DFT results

## Ga5AlN4As2 (P3m1)
HSE12+SOC results
density of states within about 0.4 eV of the Fermi level: 0.164 states/eV per atom

## ordered Ta0.5Nb0.5Ga (No. 6)
HSE06 hybrid DFT results
density of states within about 0.4 eV of the Fermi level: 0.205 states/eV per atom
highest zone-centre vibration of the computed cell: 310.5 cm⁻¹
energy of mixing from NbGa and TaGa in the Cmcm structure: -3.065 meV/atom

## Cu2Al3 (No. 164)
PBEsol+SOC results
density of states within about 0.4 eV of the Fermi level: 0.258 states/eV per atom

## Ba3Sc2ZrSO8 (C2/m)
DFT (PBEsol) results
density of states within about 0.4 eV of the Fermi level: 0.539 states/eV per atom
shear modulus (Hill average): 58.76 GPa
Young's modulus (Hill average): 152.0 GPa
highest zone-centre vibration of the computed cell: 729.3 cm⁻¹
Poisson's ratio (Hill average): 0.294
longitudinal speed of sound in a polycrystal: 6.082 km/s

## Ta2CoRu5 (No. 139)
DFT-LDA results
density of states within about 0.4 eV of the Fermi level: 1.059 states/eV per atom

## InGaAl4N4P2 (No. 8)
r2SCAN meta-GGA results
density of states within about 0.4 eV of the Fermi level: 0.057 states/eV per atom
highest zone-centre vibration of the computed cell: 722.7 cm⁻¹
energy of mixing from InAl2N2P and GaAl2N2P in the P3m1 structure: -1.412 meV/atom

## AlSnSe2 (No. 140)
AM05 results
density of states within about 0.4 eV of the Fermi level: 0.292 states/eV per atom

## Pd2InF8 (No. 12), uniaxially strained by +0.5% along [010]
HSE06 hybrid DFT results
density of states within about 0.4 eV of the Fermi level: 0.109 states/eV per atom
energy relative to the unstrained cell: 0.148 meV/atom
uniaxial stress, positive in tension: 0.666 GPa

## ScIn3Bi2O4 (Amm2)
r2SCAN meta-GGA results
density of states within about 0.4 eV of the Fermi level: 0.232 states/eV per atom
highest zone-centre vibration of the computed cell: 649.3 cm⁻¹

## ordered Ge0.5Si5.5C (No. 160), uniaxially strained by -0.8% along [0001]
OFR2 results
density of states within about 0.4 eV of the Fermi level: 0.089 states/eV per atom

## LaAu4 (No. 139)
vdW-DF-C09 results
density of states within about 0.4 eV of the Fermi level: 0.350 states/eV per atom

## Au3O2 (No. 166)
DFT-LDA results
density of states within about 0.4 eV of the Fermi level: 0.400 states/eV per atom